Calculated properties

Crystal & Space group & Functional & Remark & Energy of mixing from SiC and GeC in the F-43m structure [meV/atom] \\
\hline
SiGe3C4 & P-43m & LDA & - & 4.245 \\
ordered Si$_{0.5}$Ge$_{0.5}$C & P$\bar{4}$m2, No. 115 & LDA (VWN) & doubtful: it includes the strain energy of another functional's geometry & 6.361 \\